{"formula": "FeMn3B2", "sg": "Fmm2, no. 42", "case": "+2% (001) biaxial strain", "xc": "DFT (r2SCAN)", "DOS within ~0.2 eV of EF [states/eV per atom]": 1.079, "energy relative to the unstrained structure [meV/atom]": 8.449, "mean biaxial stress (tension positive) [GPa]": 7.545}
{"formula": "Al3BN2As2", "sg": "P3m1", "xc": "optB86b-vdW", "DOS within ~0.2 eV of EF [states/eV per atom]": 0.119}
{"formula": "Mg3Pt2Au", "sg": "P4/mmm, no. 123", "case": "under biaxial strain of +1.5% in the (110) plane, other dimensions fixed", "xc": "DFT-LDA", "DOS within ~0.2 eV of EF [states/eV per atom]": 0.260}
{"formula": "CaIr2B2", "sg": "Fddd, no. 70", "case": "same cell size and shape as SrIr2B2", "xc": "hybrid DFT (HSE06)", "DOS within ~0.2 eV of EF [states/eV per atom]": 0.106}
{"formula": "CsRbK2CuAs2", "sg": "R3m, no. 160", "xc": "BLYP", "DOS within ~0.2 eV of EF [states/eV per atom]": 0.677, "spin polarization P close to the Fermi level [%]": -34.30, "largest on-site spin moment [μB]": 0.168}
{"formula": "V2S3", "sg": "R-3c", "case": "at 2 GPa", "xc": "DFT (r2SCAN)", "DOS within ~0.2 eV of EF [states/eV per atom]": 0.570}
{"formula": "ordered Zr0.25Ti0.75Si", "sg": "Pm, no. 6", "xc": "DFT (PBEsol)", "DOS within ~0.2 eV of EF [states/eV per atom]": 0.301, "isotropic shear modulus μ (Hill approximation) [GPa]": 101.1, "E_VRH [GPa]": 248.8, "ν_VRH": 0.230, "longitudinal wave velocity of the polycrystalline aggregate [km/s]": 7.815, "polycrystalline shear wave velocity [km/s]": 4.627}
{"formula": "CaAu2Si", "sg": "R-3m, no. 166", "case": "same cell size and shape as CaCu2Si", "xc": "optB86b-vdW", "DOS within ~0.2 eV of EF [states/eV per atom]": 0.395, "average vF [10⁵ m/s]": 8.160}
{"formula": "BaVNiP2", "sg": "I-4m2, no. 119", "case": "-0.8% (110) biaxial strain", "xc": "DFT (r2SCAN)", "DOS within ~0.2 eV of EF [states/eV per atom]": 0.333, "spin polarization P close to the Fermi level [%]": 54.83, "largest on-site spin moment [μB]": 1.254, "energy relative to the unstrained structure [meV/atom]": 1.257, "mean biaxial stress (tension positive) [GPa]": -1.325}
{"formula": "AgAl4Si", "sg": "P4/mmm", "xc": "AM05", "remark": "doubtful", "DOS within ~0.2 eV of EF [states/eV per atom]": 0.360}
{"formula": "MoPt3", "sg": "Pm-3m, no. 221", "xc": "DFT (r2SCAN)", "DOS within ~0.2 eV of EF [states/eV per atom]": 0.717, "average vF [10⁵ m/s]": 3.994, "spin polarization P close to the Fermi level [%]": 66.63, "largest on-site spin moment [μB]": 1.702}
{"formula": "PdCu3", "sg": "Pmm2, no. 25", "xc": "revTPSS", "DOS within ~0.2 eV of EF [states/eV per atom]": 0.321, "average vF [10⁵ m/s]": 7.134}
{"formula": "Sn2CuIn", "sg": "P4/mmm", "case": "on the lattice of Ag2CuIn", "xc": "r2SCAN-L", "DOS within ~0.2 eV of EF [states/eV per atom]": 0.366}
{"formula": "NiRhAl2", "sg": "P4/mmm, no. 123", "xc": "AM05", "DOS within ~0.2 eV of EF [states/eV per atom]": 0.540, "average vF [10⁵ m/s]": 4.842}
{"formula": "ZnLaNi2As2", "sg": "P-3m1, no. 164", "xc": "LDA (VWN)", "DOS within ~0.2 eV of EF [states/eV per atom]": 0.624}
{"formula": "BaSr2SnN", "sg": "P4/mmm, no. 123", "xc": "hybrid DFT (HSE06)", "DOS within ~0.2 eV of EF [states/eV per atom]": 0.871, "isotropic shear modulus μ (Hill approximation) [GPa]": 24.95, "E_VRH [GPa]": 61.67, "elastic constant C11 [GPa]": 72.58, "elastic constant C12 [GPa]": 33.94, "elastic constant C13 [GPa]": 22.84}